Crystal & System & Functional & Remark & Log10 of the net rate per site in s⁻¹, ignoring competing reactions (150 °C) & Log10 of the net rate per site in s⁻¹, ignoring competing reactions (250 °C) & Log10 of the net rate per site in s⁻¹, ignoring competing reactions (350 °C) & Log10 of the net rate per site in s⁻¹, ignoring competing reactions (450 °C) \\
\hline
OH-terminated amorphous HfO$_2$ (6.7 OH nm⁻²) & reaction O-H* + Si(nPr)Cl3 → O-Si(nPr)Cl2* + HCl (Si(nPr)Cl3 = trichloro(propyl)silane), 1.19 nm² slab cell, gas phase at 10 Pa & transition-state theory on optB88-vdW//r2SCAN+rVV10 & r2SCAN+rVV10 missed its lab check on sticking probabilities; a higher saddle may lie on the way; includes a rearrangement of the surface; one patch of a glass that a learned potential made; other bonds change too; the saddle may be that of another motion & 3.9 & 3.0 & 2.3 & 1.8 \\